SrRuO₃ in Imma, at p = 5 GPa; LDA (remark: doubtful: it includes the strain energy of another functional's geometry); enthalpy relative to the Cmcm phase: -18.25 meV per atom